Crystal  Symmetry  System  Theory  Remark  Calculated smallest direct gap [eV]
CaN2Cl2  #12  +2.4% biaxial strain in (001), no Poisson relaxation  evGW@r2SCAN  -  10.92
ordered TlGaSe1.5Te0.5  #160  -  rVV10  doubtful: the gap is so narrow that the bands may be crossed or inverted  0.220
Ba2Mg2P2O  #194  -  N12-SX  -  2.126
Cu2HgTiSSe3  #8  under +1.5% shear between [001] and [010]  r2SCAN+SOC  -  0.443
NaSc2BiO6  #146  -  HSE06  -  3.533
Sc2InYN4  #99  -  evGW0@r2SCAN  -  1.345
ordered InSe0.75S0.25  #8  -  r2SCAN+D4  -  0.961
Ga2AlAsS3  #8  -  HSE06  -  1.896
SrMg2Bi2  #139  -  QSGW  -  0.672
Cu2Al2S3Te  C2  +1.5% biaxial strain in the (100) plane  DSH  -  2.881
TeO3  #167  -  HSE06  -  2.935
SnSi2Ge3  #8  +1% (001) biaxial strain  LC-ωPBE  -  5.652